With PBEsol, we obtain for Sn substituted for Si at the (113) twin boundary in TiSi₂ (C54 structure) (1.4 solute atoms per nm², with a the shortest axis and c the longest) (remark: not checked against measurements) an E_seg at the most stable site vs. the same site type in bulk TiSi₂ (negative if bound) of -1.04 eV.